First-principles data

Cu (copper) (Fm3̄m), pair of substitutional silver (replacing copper) and interstitial hydrogen atoms, 108-site cell, d_pair = 2.05 Å, 4 host neighbors in common, CN(H–Cu) = 5 by r²SCAN => shortest H-Cu interatomic distance 1.69 angstrom